Compound, Symmetry, System, Functional, Remark, Result
cubic BN (F-43m) with Mg/(Mg+B) = 6.25% (5.3×10²¹ cm⁻³), -, "periodic array of neutral dopants, at the undoped r2SCAN lattice, site symmetry -43m", r2SCAN meta-GGA, not checked against measurements, average distance from Mg to its nearest neighbors 1.823 angstrom; displacement of the Mg atom from its ideal lattice site 0.00 angstrom; average nearest-neighbor distance of the replaced atom in the undoped crystal 1.563 angstrom
tetragonal STO, -, "La–vacancy defect pair (LaSr–VTi), charge -3, atom: Ti with 6 O at 1.78 to 2.05 Å, 3.9 Å from the defect", PBEsol ΔSCF on r2SCAN geometries, "such values missed their lab check, which had only other elements", change in titanium 2p binding energy from its perfect-crystal value -0.38 eV
ordered AlSb0.125As0.875, F-43m, "Al-site Ba (BaAl), an ordered alloy, on the 16e site with 4 As neighbours at a mean 2.48 Å", DD-RSH-CAM, -, Ba–As nearest-neighbour bond length for charge +1 2.93 angstrom; off-center displacement of Ba (charge state +1) 1.02 angstrom; Ba–As nearest-neighbour bond length for charge 0 2.95 angstrom; off-center displacement of Ba (charge state 0) 0.85 angstrom; Ba–As nearest-neighbour bond length for charge -1 2.99 angstrom; off-center displacement of Ba (charge state -1) 0.47 angstrom
"S diffusion along the symmetrical [1-10] tilt boundary (Σ = 3, (112) boundary plane) in body-centred cubic Mo", -, -, RPBE, the same calculation in r2SCAN missed its lab check, segregation energy from the energetically most favorable site in bulk molybdenum (negative if exothermic) -0.54 eV
tantalum mononitride, P-6m2, "(10-11) cleavage, WC-type structure, cut between atomic planes 1.59 Å apart, with Ta outermost on one side and N on the other", r2SCAN meta-GGA, r2SCAN probably overstates the clean faces' magnetism, rigid-body separation energy E_sep at a crack opening of 1.05 Å 5.151 J m⁻²; rigid-body separation energy E_sep at a crack opening of 1.4 Å 5.952 J m⁻²; rigid-body separation energy E_sep at a crack opening of 1.9 Å 6.407 J m⁻²; rigid-body separation energy E_sep at a crack opening of 2.6 Å 6.687 J m⁻²; rigid-body separation energy E_sep at a crack opening of 3.6 Å 6.858 J m⁻²; rigid separation energy in the large-separation limit 6.923 J m⁻²
low-density a-SiO2, -, "reaction Si-O + H2 → Si-H + H-O of one molecule with one Si-O bond, lowest found in a search over such bonds", rev-vdW-DF2 on r2SCAN+rVV10 geometries, "barely checked against measurements; the glass is a bond-switching model; probably about 0.2 eV too low, to judge by coupled cluster on molecules", energy of the transition state with respect to the separated reactants (free molecule and glass) 1.94 eV
"amorphous multicomponent oxide with In, Ga and Zn cations in a mole ratio of 2:3:1", -, "O atom (bonded to 2 Ga and 2 Zn at 1.90 to 2.15 Å), defect-free, quenched sample 8", HSE06 on r2SCAN geometries, "such values missed their lab check; a learned potential made the glass; the sign means little, as η is near 1", ¹⁷O QCC (C_Q) -2.65 MHz
In-Ga-O in the amorphous phase (In:Ga at. ratio 1:2), -, "O atom (bonded to 1 In and 3 Ga; 3.09 Å from the defect) at an O vacancy (charge +2; the missing O was bonded to 2 In and 1 Ga; nearest metals Ga at 2.0 Å, In at 2.1 Å, In at 2.5 Å, In at 3.0 Å and In at 3.2 Å)", LAK on r2SCAN geometries, such values missed their lab check; a learned potential made the glass, ¹⁷O QCC (C_Q) -3.21 MHz
Ga2O3 (amorphous), -, "O atom (bonded to 3 Ga; 2.79 Å from the defect) at an O vacancy (charge +2; the missing O was bonded to 3 Ga; nearest metals Ga at 1.9 Å, Ga at 2.2 Å, Ga at 2.9 Å, Ga at 3.0 Å and Ga at 3.2 Å)", HSE06 on r2SCAN geometries, such values missed their lab check; a learned potential made the glass; includes a lasting rearrangement of the glass, ¹⁷O QCC (C_Q) 5.43 MHz
amorphous MgSiO3, -, "reaction Mg-O + H2 → Mg-H + H-O of one molecule with one Mg-O bond, at one 2.21 Å bond picked as typical, with the attacked Mg bonded to 5 O, and the leaving O to 2 Si and 1 Mg at angles of 90° and 120° to the bond", r2SCAN on r2SCAN+rVV10 geometries, not checked against measurements; a learned potential made the glass; other bonds change too; the search is unsure in glasses with a metal, energy of the unreacted molecule adjacent to the bond vs. the isolated molecule and guest-free glass 0.05 eV
monoclinic hafnia, -, "Sc–Cu defect pair (Sc_Hf–Cu_i), charge 0, atom: Sc with 7 O at 2.06 to 2.40 Å and 1 Cu at 2.44 Å, part of the defect", PBEsol ΔSCF on r2SCAN geometries, "such values missed their lab check, which had only other elements", Sc 2p core-level binding energy shift relative to substitutional Sc on the Hf site in charge state -1 -0.08 eV
CH3CHCHC(CH3)O* → CH3CCHC(CH3)O* + H* step on a θ-CuAl2(101) slab with mixed Al/Cu termination, -, -, rev-vdW-DF2, not checked against measurements; the surface itself rearranges, reaction energy with each species adsorbed separately 0.38 eV
ordered In0.25Al0.75As, P-43m, "In-site Cr (CrIn), an ordered alloy, with the pure elements as reservoirs", rev-vdW-DF2 with HSE06 band edges, not checked against measurements, energy of defect formation with the Fermi level at the gap centre 1.49 eV; preferred defect charge q with the electron chemical potential at mid-gap 0.00 e
an In dangling bond (backed by two As and one O) with added Cl near the interface of Al2O3 on In-terminated InAs(001), -, "0.5 Å into the InAs from interface 2, the lower cation-terminated (001) face of InAs against Al2O3", HSE06 hybrid DFT, "one site in one model; the site was built around H, so may be tight; a lower structure may be missing; includes a wider rearrangement of the stack; not checked against measurements", "energy released on binding a free Cl atom, with the defect in charge state 0 both before and after 2.68 eV"
"Te-substituted AlAs (F-43m, 1.56% Te occupancy on the As site, 3.4×10²⁰ cm⁻³)", -, "periodic array of neutral dopants, at the undoped r2SCAN lattice, no spin-orbit coupling", r2SCAN meta-GGA, not checked against measurements, E_F relative to the CB edge 0.212 eV
h-boron nitride, -, "O–O defect pair (ON–ON), at the measured lattice, charge +1, spin 1/2, about Cs symmetry", PBEsol on HSE06 geometries, -, net unpaired spin on all boron atoms combined 0.79 electrons; net unpaired spin on all nitrogen atoms combined 0.11 electrons; net unpaired spin on all oxygen atoms combined 0.10 electrons
the gas-phase abstraction Ir(EtCp)(CO)2 + O → Ir(cyclo[C(CHCH3)CHCHCHCH])(CO)2 + OH, -, -, ωB97M-V//ωB97X-D3(BJ), this method missed its lab check on transition metals' reaction enthalpies, "ΔH_r(T = 298 K) -57.1 kJ mol⁻¹; reaction Gibbs free energy (T = 100 °C, p = 1 bar) -71.4 kJ mol⁻¹; reaction Gibbs free energy (T = 200 °C, p = 1 bar) -75.3 kJ mol⁻¹; reaction Gibbs free energy (T = 300 °C, p = 1 bar) -79.4 kJ mol⁻¹; reaction Gibbs free energy (T = 400 °C, p = 1 bar) -83.4 kJ mol⁻¹"
"ZnO(0001) (wurtzite, hydroxylated, 5.6 bridging OH/nm²)", -, "surface O atom (bonded to H and 2 Zn; 0.1 Å above the adsorbate-free surface's top heavy atom) beside the adsorbed product of the step OH* + AcOH → OAc* + H2O, coverage 0.92 per nm²", r2SCAN ΔSCF on r2SCAN+rVV10 geometries, the slab has an unscreened polarization field; the slab's own field lowers the top's lines by roughly 0.2 eV against the substrate's; the product may have lower forms, "O 1s BE (vs. E_vac of the adsorbate-free surface, one-point calibration to experiment) 534.33 eV; E_B(O 1s) − E_B(substrate O 1s) 1.06 eV; initial-state component of the O 1s binding energy shift with respect to the substrate line 0.03 eV"
wurtzite aluminum nitride, -, "Ge–S defect pair (GeAl–SN), charge +1, spin 1/2, about Cs symmetry, nucleus: N with 3 Al at 1.89 to 1.91 Å and 1 Ge at 1.91 Å, 1.91 Å from the atom with the most spin", PBEsol on HSE06 geometries, this charge is never the stable one, ¹⁴N isotropic hyperfine coupling constant 43.0 MHz; axial part b of the ¹⁴N hyperfine interaction (A∥ = a_iso + 2b) 4.29 MHz; quadrupolar coupling constant C_Q for nitrogen-14 1.70 MHz; Voronoi spin population of the atom 0.096 electrons
Y_Mo+V_Se defect complex in free-standing 2H-MoSe2 single layer, -, -, rev-vdW-DF2, "a lower bound, as the guest's own compounds aren't counted; not checked against measurements", "defect formation energy in the neutral charge state, Mo-rich limit, hcp Y reference 1.47 eV; defect formation energy in the neutral charge state, Se-rich limit, hcp Y reference 0.54 eV"
a Si vacancy near the interface of Al2O3 on Si(001), -, "0.2 Å into the Si from interface 1, the upper (001) face of Si against Al2O3, at a site bonded to 2 O + 2 Si, Fermi level at the VBM of Si, against Si", HSE06 hybrid DFT, one site in one model; includes a wider rearrangement of the stack; the carrier is trapped on other atoms nearby; its rebonding leaves an atom further out short of a bond; not checked against measurements, formation energy for a defect charge of -2 4.17 eV
dinickel silicide, Pnma, "free-standing [100] nanowire (d = 0.47 nm), 8 atoms per repeat, as Ni5Si3", RPBE on rescaled r2SCAN geometries, functionals differ widely on its moments, Fermi-level DOS per atom 0.996 states/(eV atom)
"amorphous multicomponent oxide with In, Ga and Zn cations in a mole ratio of 2:1:3", -, "O atom (bonded to 1 In and 2 Ga; 3.08 Å from the defect) at an O vacancy (charge +2; the missing O was bonded to 1 In, 1 Ga and 2 Zn; nearest metals Zn at 2.2 Å, Ga at 2.3 Å, Zn at 2.4 Å, In at 2.6 Å and Zn at 3.4 Å)", HSE06 on r2SCAN geometries, such values missed their lab check; a learned potential made the glass, ¹⁷O QCC (C_Q) 5.69 MHz
cluster of 2 zinc atoms on the ruthenium (0001) surface with a quarter monolayer of oxygen ordered (2×2) in hcp hollow sites, -, "lowest form found, unreacted with the surface", RPBE, the same calculation in r2SCAN+rVV10 missed its lab check, "average adatom–adatom binding energy per atom of the cluster, isolated-adatom reference (positive = attractive) 0.08 eV; ΔE for detaching one adatom to infinite separation on the surface 0.16 eV; energy per atom relative to the bulk metal 0.00 eV; E_b = (E_slab + n E_atom − E_cluster/slab)/n 0.74 eV"
wurtzite GaN, P63mc, "Au on Ga's site, charge -1, spin 1/2, about C3v symmetry, nucleus: N with 4 Ga at 1.96 Å, 3.2 Å from the atom with the most spin", HSE06 hybrid DFT, -, ¹⁴N isotropic hyperfine coupling constant 8.47 MHz; axial part b of the ¹⁴N hyperfine interaction (A∥ = a_iso + 2b) 0.76 MHz; quadrupolar coupling constant C_Q for nitrogen-14 0.11 MHz; EFG asymmetry (V_xx − V_yy)/V_zz 0.00; Voronoi spin population of the atom 0.020 electrons; atomic s spin population ρ_s (PAW sphere) 0.003 electrons
"initially bare NbN(100) after substitution of 7.7 N per nm², each by 3 F", -, 0.78 nm² cell, r2SCAN+rVV10, "a rebuilt layer, which a real surface needn't reach; r2SCAN+rVV10's magnetism here may be an artefact; the slab may be too thin", "electron work function 5.91 eV; work-function difference, modified minus unmodified surface 2.73 eV"
an In vacancy with added H near the interface of amorphous HfO2 on amorphous In2O3, -, 0.8 Å into the amorphous In2O3 from interface 1, r2SCAN meta-GGA, one site in one model; the carrier is trapped on other atoms nearby; not checked against measurements, "energy released on binding a free H atom, with the defect in charge state 0 both before and after 4.69 eV"
Al(MeCp)Cl2 adsorbed on Al-terminated D023-ZrAl3(110), -, -, rev-vdW-DF2, -, ΔZPE of adsorption -0.02 eV; sum of net atomic Bader charges over the adsorbate -1.33 e; work function change upon adsorption at one adsorbate per 1.47 nm² -0.17 eV; maximum harmonic vibrational wavenumber of the adsorbate 3126 1/cm
"amorphous multicomponent oxide with In, Ga and Zn cations in a mole ratio of 4:1:1", -, "O atom (bonded to 3 In and 1 Zn; 2.95 Å from the defect) at an O vacancy holding one H (charge -1; as H on metal; the missing O was bonded to 1 In and 2 Ga; nearest metals Ga at 1.6 Å, In at 1.7 Å, Ga at 2.1 Å, In at 3.5 Å and In at 3.6 Å)", r2SCAN meta-GGA, "not checked against measurements; a learned potential made the glass; it may ionize in a larger cell; metals trap two of the electrons, and in HSE06 such forms are almost never as stable as charge +1; without the cell's charged background, about 0.2 eV higher per unit of positive charge; with the core hole its sign may differ", "initial-state O 1s core-level binding energy shift relative to the O average in the defect-free film 0.85 eV; O 1s BE shift (initial state only, same atom, defective minus pristine) -0.06 eV"
clean GaAs(001)-β2(2×4), -, "neutral Ge atom on Ga's site, 2.55 nm² cell", rev-vdW-DF2//r2SCAN+rVV10, r2SCAN+rVV10 missed its lab check, "segregation energy from the sixth atomic layer to the second atomic layer (a threefold site), negative if favourable -0.48 eV"
In-Zn-O in the amorphous phase (In:Zn at. ratio 1:5), -, defect-free, r2SCAN meta-GGA, such values missed their lab check; a learned potential made the glass, "mean size of the quadrupole coupling C_Q of ⁶⁷Zn, highest of 6 quenched samples 20.7 MHz; 1σ spread in mean magnitude of C_Q for ⁶⁷Zn between 6 independently quenched samples 0.7 MHz"
one Se atom on free-standing monolayer h-BN with a four-atom hole (one N and its three neighbours) whose 6 rim atoms each carry one H, -, at the transition state for passing through, r2SCAN+rVV10, -, harmonic wavenumber ν̃ of the highest-frequency guest mode (rigid membrane) 232 1/cm; 2nd largest harmonic wavenumber from the guest-only partial Hessian (sheet frozen) 179 1/cm